PBEsol predicts that a (10$\bar{1}$0) slab of Ta$_{10}$Ge$_7$ [P$\bar{3}$1m] (slab thickness = 13.4 Å) has a DOS near E$_F$ (about ±0.2 eV) of 0.599 states/eV per atom.

PBEsol predicts that VCr$_8$ [I4/mmm] has a ΔE$_f$ of -0.04 eV atom⁻¹.

r2SCAN+D3(BJ) predicts that Sn substituting for Al in In7AlAs3Sb5 [P3m1] (1 in 4) (remark: doubtful: it includes the strain energy of another functional's geometry) has a substitutional energy of 0.69 eV.

HSE12s gives an ultrathin sheet of V$_2$Te$_3$ [C2/m] (number of layers: 1) a DOS near E$_F$ (about ±0.2 eV) of 0.279 states/eV per atom.

LDA+U gives a vanadium atom occupying a Mo lattice site in calcium molybdate (CaMoO$_4$) [I4$_1$/amd] (sublattice concentration 1/6) a net spin magnetization integrated over the cell of 1 Bohr magnetons and a maximum site-projected spin moment of 0.232 Bohr magnetons.

HSE06 gives a (11$\bar{2}$0) slab of SrRuFeO$_6$ [P312] (slab thickness = 5.0 Å) a CBM depth below vacuum of 4.95 eV.

HSE06 predicts that a (100) film of Fe2CoPdNi2 (about 11 Å thick (on the ordered crystal's own axes)) has an electron work function of 4.03 eV.

r2SCAN predicts that Te substituting for Se (next to 1 Cu and 1 Nb) in KCu2NbSe4 [Pm] (1 in 16) has a calculated width of the largest electronic gap close to E$_F$ of 1.598 eV and a calculated occupied-unoccupied gap of 1.598 eV.

r2SCAN gives V$_4$Al$_5$ [I4/mmm] a DOS near E$_F$ (about ±0.4 eV) of 0.650 states/eV per atom, a G$_{VRH}$ of 63.43 GPa, an aggregate Young's modulus Y (VRH) of 166.1 GPa, a C$_{11}$ of 259.0 GPa, a C$_{12}$ of 54.30 GPa and a C$_{13}$ of 120.7 GPa.

r2SCAN predicts that the Cu$_\text{Fe}$ defect in FeRh$_2$Se$_4$ [P$\bar{1}$] (sublattice concentration 1/4) (remark: doubtful) has a substitutional energy of 0.27 eV.

r2SCAN gives the Sr$_\text{Na}$ defect in Na$_3$Ca$_3$InP$_4$ [P6$_3$mc] (sublattice concentration 1/12) a lattice constant a of 9.381 Å, a c-axis lattice parameter of 7.073 Å, a mean dopant–neighbour distance over the 6 closest atoms of 3.182 Å and a relative change in volume per atom of 0.973 %.

r2SCAN predicts that the neutral C$_\text{i}$ defect in RhPd$_2$In$_4$ [I4/mmm] (28-atom supercell) has a maximum host-atom displacement Δr$_{max}$ of 0.082 Å.

r2SCAN predicts that the Ga$_\text{Al}$ defect in CsCl-type PdAl (sublattice concentration 1/16) has a DOS near E$_F$ (about ±0.4 eV) of 0.322 states/eV per atom.

optB88-vdW predicts that the neutral Va$_\text{Ga}$ defect (site 2 of 3) in InGa$_5$Sb$_6$ [R3] (24 atoms per supercell, pure elements as reference) (remark: doubtful: it includes the strain energy of another functional's geometry) has a formation energy E$_f$ of 1.30 eV.

HSE06 predicts that the (100) surface of SrIn2Bi [Pmmn] (4.9 Å film) has a calculated band gap of 0.00 eV.

HSE06 gives the neutral Va$_\text{Zr}$ defect (14-fold site) in Zr$_5$Al$_2$Sn [Fmmm] (32-atom supercell) a DOS near E$_F$ (about ±0.4 eV) of 0.746 states/eV per atom.

PBEsol predicts that the Ti$_\text{Ta}$ defect in TaMn$_4$Al$_3$ [P4/mmm] (sublattice concentration 1/4) has a DOS near E$_F$ (about ±0.4 eV) of 0.855 states/eV per atom, a spin polarisation in the vicinity of the Fermi level of -67.17 %, a net spin magnetization integrated over the cell of 23.16 Bohr magnetons and a maximum site-projected spin moment of 1.949 Bohr magnetons.

r2SCAN-L predicts that Sc8Mg3ZnGa4 [Pm-3m] (remark: doubtful: it includes the strain energy of another functional's geometry) has an energy of mixing ΔE$_{mix}$ (reference states: Sc$_2$ZnGa and Sc$_2$MgGa, both in space group Fm$\bar{3}$m) of -1.304 meV atom⁻¹.

PBEsol gives the (11-20) surface of MgCuAs [P3m1] (8.2 Å film) an ionization energy of 4.41 eV.

r2SCAN predicts that Hg$_5$S$_2$Te$_3$ [I$\bar{4}$m2] has a ΔE$_f$ of -0.18 eV atom⁻¹.

sX-LDA gives the (001) surface of Rb2ZrCl2I4 [C2/m] (6.4 Å film) (remark: doubtful: it includes the strain energy of another functional's geometry) a surface energy σ of 0.06 J/m2.

r2SCAN+rVV10 predicts that the neutral Va$_\text{Mg}$ defect in Mg$_2$CuAs$_2$O$_8$ [P$\bar{1}$] (26-atom supercell) has a net spin magnetization integrated over the cell of 0.000 Bohr magnetons and a maximum site-projected spin moment of 0.000 Bohr magnetons.

r2SCAN predicts that V2WSi6 [C222] has a volume per atom of 12.8 Å³ per atom.

LDA gives RhPd$_2$Cu$_5$ [I4/mmm] a DOS near E$_F$ (about ±0.2 eV) of 0.897 states/eV per atom.

HSE06 predicts that Ta substituting for V (site 1 of 4) in TiV8Mo3 [P3m1] (1 in 24) has a substitutional energy of 0.65 eV.

PBEsol predicts that the neutral Ca$_\text{Sr}$ defect in SrCa$_2$Ga$_2$ [P4/mbm] (30 atoms per supercell, pure elements as reference) has a formation energy E$_f$ of -0.19 eV.

PBEsol predicts that a (0 1 0) slab of Mn$_6$Rh$_5$Pd [Cmmm] (slab thickness = 12.7 Å) has a surface energy σ of 2.23 J/m2.

PBEsol+SOC gives the Mn$_\text{Co}$ defect in AuCoO$_2$ [P6$_3$/mmc] (sublattice concentration 1/8) (remark: doubtful: the moment doesn't fit the electron count, so bands are partly filled on this k-mesh) a net spin magnetization integrated over the cell of 3.619 Bohr magnetons, a maximum site-projected spin moment of 3.129 Bohr magnetons and a maximum absolute local orbital moment of 0.009 Bohr magnetons.

HSE06 gives a (001) slab of Pb$_2$RuBiO$_6$ (film thickness ~8 Å, plane indexed on the ordered lattice, Sn replacing the outermost Pb atoms) a magnetic moment per atom of 0.30 μB/atom.

HSE12s gives a (1 0 0) slab of LaZrTe$_3$ [C2/m] (slab thickness = 12.6 Å) a DOS near E$_F$ (about ±0.2 eV) of 0.569 states/eV per atom.

PBEsol predicts that the neutral As$_\text{i}$ defect in Ti$_4$As$_3$ [I$\bar{4}$3d] (28-atom supercell) has a DOS near E$_F$ (about ±0.4 eV) of 0.737 states/eV per atom.

HISS gives the neutral Au$_\text{Mg}$ defect (next to 2 Au and 10 Mg) in Mg$_7$Au [Fm$\bar{3}$m] (64-atom supercell) (remark: doubtful) a DOS near E$_F$ (about ±0.4 eV) of 0.420 states/eV per atom.